Simulation summary

r²SCAN predicts that an In atom (bonded to 5 O; 3.46 Å from the defect) at an O vacancy holding one H (charge -1; as H on metal; the missing O was bonded to 1 In, 1 Ga and 1 Zn; nearest metals In at 1.6 Å, Ga at 1.7 Å, Zn at 2.5 Å, Zn at 2.7 Å and Ga at 3.7 Å) in amorphous InGaZnO<sub>4</sub> (remark: not checked against measurements; a learned potential made the glass; metals trap two of the electrons, and in HSE06 such forms are almost never as stable as charge +1; without the cell's charged background, about 0.2 eV higher per unit of positive charge; with the core hole its sign may differ) has an initial-state In 1s core-level binding energy shift relative to the In average in the defect-free film of -0.07 eV and a change in the atom's initial-state In 1s binding energy on introducing the defect of -0.03 eV.
r²SCAN gives an In atom (bonded to 5 O; to 6 O without the defect; 2.66 Å from the defect) at an O vacancy (charge +2; the missing O was bonded to 4 In; nearest metals In at 2.2 Å, In at 2.3 Å, In at 2.3 Å, In at 2.7 Å and In at 3.6 Å) in amorphous In<sub>2</sub>O<sub>3</sub> (remark: not checked against measurements; a learned potential made the glass; includes a lasting rearrangement of the glass; without the cell's charged background, about 0.2 eV higher per unit of positive charge; with the core hole its sign may differ) an initial-state In 1s core-level binding energy shift relative to the In average in the defect-free film of -0.07 eV and a change in the atom's initial-state In 1s binding energy on introducing the defect of 0.29 eV.
r²SCAN gives an In atom (bonded to 6 O; 3.19 Å from the defect) at an O vacancy holding one H (charge +1; as H on metal; the missing O was bonded to 2 In and 1 Zn; nearest metals In at 2.1 Å, In at 2.1 Å, Zn at 2.2 Å, In at 3.2 Å and Zn at 3.2 Å) in amorphous In-Ga-Zn-O (In:Ga:Zn = 5:1:3) (remark: not checked against measurements; a learned potential made the glass; without the cell's charged background, about 0.2 eV higher per unit of positive charge; with the core hole its sign may differ) an initial-state In 1s core-level binding energy shift relative to the In average in the defect-free film of -0.03 eV and a change in the atom's initial-state In 1s binding energy on introducing the defect of 0.04 eV.
r²SCAN predicts that an In atom (bonded to 6 O; 3.49 Å from the defect) at an O vacancy holding one H (charge -1; as H on metal; the missing O was bonded to 2 In and 1 Ga; nearest metals In at 1.9 Å, In at 2.1 Å, Ga at 2.9 Å, In at 3.1 Å and Ga at 3.2 Å) in amorphous In-Ga-Zn oxide (In:Ga:Zn = 4:2:3) (remark: not checked against measurements; a learned potential made the glass; it may ionize in a larger cell; metals trap two of the electrons, and in HSE06 such forms are almost never as stable as charge +1; includes a lasting rearrangement of the glass; without the cell's charged background, about 0.2 eV higher per unit of positive charge; with the core hole its sign may differ) has an initial-state In 1s core-level binding energy shift relative to the In average in the defect-free film of 0.03 eV and a change in the atom's initial-state In 1s binding energy on introducing the defect of 0.06 eV.
r²SCAN predicts that an In atom (neighbours O at 2.02, 2.10, 2.20, 2.37 and 2.42 Å; nearest metal Zn at 3.15 Å; 2.07 Å from the defect) at an O vacancy (charge +2; the missing O was bonded to 2 In and 1 Zn; nearest metals In at 2.1 Å, In at 2.4 Å, Zn at 2.7 Å, Ga at 3.1 Å and Zn at 3.4 Å) in amorphous In-Ga-Zn-O (In:Ga:Zn = 2:1:2) (remark: not checked against measurements; a learned potential made the glass; without the cell's charged background, about 0.2 eV higher per unit of positive charge; with the core hole its sign may differ) has an initial-state In 1s core-level binding energy shift relative to the In average in the defect-free film of 0.91 eV and a change in the atom's initial-state In 1s binding energy on introducing the defect of 0.97 eV.
r²SCAN predicts that an In atom (bonded to 6 O; 2.68 Å from the defect) at interstitial H (charge +1; as a hydroxyl; nearest metals Zn at 2.4 Å, In at 2.5 Å, In at 2.7 Å, Ga at 3.0 Å and In at 3.0 Å) in amorphous In-Ga-Zn-O (In:Ga:Zn = 3:1:2) (remark: not checked against measurements; a learned potential made the glass; without the cell's charged background, about 0.2 eV higher per unit of positive charge; with the core hole its sign may differ) has an initial-state In 1s core-level binding energy shift relative to the In average in the defect-free film of -0.19 eV and a change in the atom's initial-state In 1s binding energy on introducing the defect of 0.18 eV.
r²SCAN gives an In atom (bonded to 5 O; to 4 O without the defect; 3.57 Å from the defect) at an O vacancy (charge +2; the missing O was bonded to 3 In; nearest metals In at 2.2 Å, In at 2.2 Å, In at 2.8 Å, In at 3.3 Å and In at 3.6 Å) in amorphous In-Zn-O with In:Zn = 2:1 (remark: not checked against measurements; a learned potential made the glass; includes a lasting rearrangement of the glass; without the cell's charged background, about 0.2 eV higher per unit of positive charge; with the core hole its sign may differ) an initial-state In 1s core-level binding energy shift relative to the In average in the defect-free film of 0.05 eV and a change in the atom's initial-state In 1s binding energy on introducing the defect of -0.36 eV.
r²SCAN predicts that an In atom (bonded to 5 O and 1 H; to 5 O without the defect; 1.98 Å from the defect) at interstitial H (charge -1; as H on metal; nearest metals Ga at 1.7 Å, In at 2.0 Å, Ga at 3.3 Å, In at 3.3 Å and In at 3.4 Å) in amorphous In-Ga-O with In:Ga = 1:1 (remark: not checked against measurements; a learned potential made the glass; usually not the lowest form at this charge; without the cell's charged background, about 0.2 eV higher per unit of positive charge; with the core hole its sign may differ) has an initial-state In 1s core-level binding energy shift relative to the In average in the defect-free film of -0.38 eV and a change in the atom's initial-state In 1s binding energy on introducing the defect of -0.30 eV.